Simulation summary

Within LC-ωPBE-D3(BJ)/SMD//B3LYP-D4, the aqueous reaction CH3COOH + Al(OH)2(NHAl(OH)2(H2O))(H2O) → Al(OH)2(OC(O)(CH3))(H2O) + Al(OH)2(NH2)(H2O) (undissociated molecules at 1 mol/L in pure water, no explicit solvent) (remark: checked against only a few measurements) is found to have a ΔG_rxn at 25 °C of -40.6 kJ/mol. A Cl atom (bonded to Zr, and to Si of the surface) of intact adsorbed ZrCl4 on pristine NiSi(010) in the Pnma setting with b as the smallest lattice parameter (coverage 0.89 per nm²) was studied in r²SCAN ΔSCF on r²SCAN+rVV10 geometries (remark: its lab check passed, but had no case like this; the thin slab distorts; the surface is metastable, as it has a lower form; a bond of the surface opens), where its binding energy Eb of the chlorine 2p3/2 level with respect to the Fermi energy after calibration to one experimental line equals 199.26 eV. The initial uptake of MoCl5 after the inhibitor hexafluoroacetylacetone (enol) (100 Pa; a full layer wherever it stays) on clean Mo(110) vs. a-Si₃N₄ bearing 4.3 NH₂/nm² and 4.3 NH/nm² (precursor at 10 Pa) was studied in transition-state theory on rev-vdW-DF2//r²SCAN+rVV10 (no better than guessing on published processes) (remark: this method missed its lab check on sticking probabilities; first steps on ideal surfaces, not a film's selectivity; one patch of a glass that a learned potential made; the limits are for a further step that takes 1 s or no time; the slab has a lower form; this approach missed its lab check on selectivity; uptake on Mo(110) is rough; uptake on Si3N4 is rough), where its lower bound on the uptake rate on Mo(110) relative to that on Si₃N₄ at 400 °C, as log10 equals -1.7, its lower bound on the uptake rate on Mo(110) relative to that on Si₃N₄ at 550 °C, as log10 equals -3.8, its upper limit of log10 of the uptake rate on Mo(110) over that on Si₃N₄ at 400 °C equals 1.6 and its upper limit of log10 of the uptake rate on Mo(110) over that on Si₃N₄ at 550 °C equals 1.4. Within DFT-r2SCAN, an O atom (bonded to 3 In and 1 Zn; 3.24 Å from the defect) at an O vacancy (charge 0; the missing O was bonded to 1 In and 3 Zn; nearest metals Zn at 1.5 Å, Zn at 1.7 Å, Zn at 1.7 Å, Zn at 2.7 Å and In at 3.0 Å) in amorphous indium-zinc oxide (1:1 In:Zn) (remark: such values missed their lab check; a learned potential made the glass; it may ionize in a larger cell; includes a lasting rearrangement of the glass) is found to have a ¹⁷O quadrupole coupling constant (C_Q) of -2.59 MHz and an asymmetry ηQ of the quadrupole coupling tensor of 0.77.